According to r²SCAN+rVV10, R3m NiS(11-20) on Fm-3m Na2Te(110) has a shortest distance across of 2.53 Å and an interface dipole of 1.44 eV. According to r²SCAN+rVV10, P63/mmc Zr3Al3C5(0001) on P63mc ZnO(11-20), fit 3 has a shortest distance across of 1.80 Å and an interface dipole of -1.76 eV. At the r²SCAN+rVV10 level, the MoSi2(001)/BAs(100) interface shows a shortest distance across of 2.15 Å. According to r²SCAN+rVV10, the NbAu2(10-11)/K2Te(110) interface has a shortest distance across of 2.77 Å and an interface dipole of 2.21 eV. At the r²SCAN+rVV10 level, Fm-3m Pt(100) on Pm-3m PbTiO3(100) shows a shortest distance across of 2.12 Å and an interface dipole of 1.61 eV. At the r²SCAN+rVV10 level, the hexagonal C(0001)/tetragonal GeO2(100) interface shows a shortest distance across of 3.17 Å and an interface dipole of -1.51 eV. According to r²SCAN+rVV10, the tetragonal ZrO2(100)/AlAsO4(01-12) interface has a shortest distance across of 1.69 Å. At the r²SCAN+rVV10 level, the LaGa2(10-11)/cubic C(110) interface, fit 2 shows a shortest distance across of 2.02 Å. At the r²SCAN+rVV10 level, P-62m Pd2Si(10-10) on I-42d CuBS2(110) shows a shortest distance across of 2.15 Å and an interface dipole of -0.0767 eV. According to r²SCAN+rVV10, the NdSe(100)/ZnSb(010) interface has a shortest distance across of 2.66 Å and an interface dipole of -1.29 eV. At the r²SCAN+rVV10 level, the Pt(111)/cubic ZnS(111)A interface, fit 3 shows a shortest distance across of 2.21 Å and an interface dipole of 0.0161 eV. At the r²SCAN+rVV10 level, P63/mmc Ti3Al(10-10) on F-43m AlSb(110) shows a shortest distance across of 2.54 Å and an interface dipole of -0.0683 eV.